Calculated properties

WSi₂ [I4/mmm, tetragonal], cobalt at the tungsten position by r²SCAN (remark: not checked against measurements; it's magnetic in only some functionals) → relative formation energy of Co (most stable site = 0) under extreme W-rich conditions, at which a native defect forms at no energy cost 3.85 eV, relative formation energy of Co (most stable site = 0) under extreme Si-rich conditions, at which a native defect forms at no energy cost 0.00 eV, E_f − E_f,min for Co sites at mid-range chemical potentials 0.00 eV